Computed values

We ran r2SCAN on MgPt₂Sb₂Zr (I4̄2d) and found that its highest polar longitudinal optical phonon frequency is 244 1/cm.